Calculated properties

When tetragonal Ti<sub>2</sub>Pt<sub>2</sub>InBi (#122) is calculated with PBEsol (remark: without LO-TO splitting), the highest optical phonon frequency at Γ is 250 cm^-1.

We ran r2SCAN on the (110) face of tetragonal Ti<sub>3</sub>RhPt<sub>2</sub> (#123) (8.0 Å thin film) and found that its E<sub>vac</sub> − E<sub>F</sub> is 4.13 eV.

When AuAgCuIn (P3m1) is calculated with HSE06, the computed band gap is 0.00 eV.

We ran HISS on the (001) face of orthorhombic ScTiNi (#62) (3.7 Å thin film) and found that its computed band gap is 0.00 eV.

When trigonal Mn<sub>9</sub>Si<sub>2</sub>Ge (#164) is calculated with PBEsol, the heat of formation is -0.18 eV per atom.

We ran GW (G0W0@r2SCAN) on KSrBi (P4/nmm) and found that its computed band gap is 1.58 eV.

When a Cu-on-Ni substitution (Cu<sub>Ni</sub>) in triclinic Y<sub>3</sub>NiAl<sub>3</sub> (#2) (substituted fraction x = 1/4) is calculated with MACE-MPA-0 (machine-learned potential), the ΔE<sub>sub</sub> is 0.51 eV.

When the (010) face of orthorhombic Sr<sub>2</sub>ZrO<sub>4</sub> (#55) (15.3 Å thin film) is calculated with HSE06, the computed direct band gap is 4.178 eV.

We ran HSE06 on the (110) surface of Al2GeS (I-42d) (5.9 Å film) and found that its computed band gap is 0.00 eV.

When the (100) surface of Cs2MoOF5 (I4mm) (12.9 Å film) is calculated with PBEsol, the conduction band minimum below the vacuum level is 3.41 eV.

We ran BLYP+D3(BJ) on a neutral O monovacancy (V<sub>O</sub>) in trigonal SnGeSiO<sub>6</sub> (#149) (27-atom simulation cell) and found that its computed maximum gap around the Fermi energy is 1.498 eV and its computed HOMO-LUMO gap is 1.498 eV.

We ran revM06 on orthorhombic RbLiH<sub>2</sub>Cl<sub>4</sub> (#23) and found that its computed band gap is 7.80 eV.

When a neutral In monovacancy (V<sub>In</sub>) in tetragonal BaIn<sub>4</sub>Ga<sub>3</sub> (#123) (32-atom supercell, referenced to the pure elements) is calculated with HSE06 (remark: doubtful: it includes the strain energy of another functional's geometry), the E<sub>form</sub> is 0.55 eV.

We ran r2SCAN on a Ge-on-Al substitution (Ge<sub>Al</sub>) in triclinic Ag<sub>2</sub>AlTeSe<sub>4</sub> (#1) (substituted fraction x = 1/4) and found that its ΔE<sub>sub</sub> is 1.24 eV.

When a Sb-on-Pd substitution (Sb<sub>Pd</sub>) (site 2 of 2) in TiAl3-type Pd<sub>3</sub>In (x_Sb = 16.7%) is calculated with AM05, the DOS near E<sub>F</sub> (about ±0.4 eV) is 0.407 states/eV per atom.

We ran HSE06 on the (10-10) face of hexagonal BaPdO<sub>3</sub> (#186) (9.8 Å thin film) and found that its computed direct band gap is 3.631 eV.